gas-phase dissociative ionization e⁻ + SeMe(NHMe) → SeMe + NHMe⁺ (rearranged) + 2 e⁻
functional: r²SCAN-D4//ωB97X-D3(BJ)
remark: not checked against measurements
thermodynamic threshold energy at 0 K: 8.22 eV

gas-phase DEA reaction BH$_2$(OH) + e⁻ → BH(OH)⁻ + H
functional: CCSD(T)//ωB97X-D3(BJ)
remark: not checked against measurements
thermodynamic threshold energy at 0 K: 4.30 eV